Calculated properties

| Crystal | Symmetry | System | Theory | Remark | Highest optical phonon frequency at Γ [cm-1] |
|---|---|---|---|---|---|
| InAl2As2Bi | P3m1 | on the lattice of InAl2As2Sb | r2SCAN | without LO-TO splitting | 371 |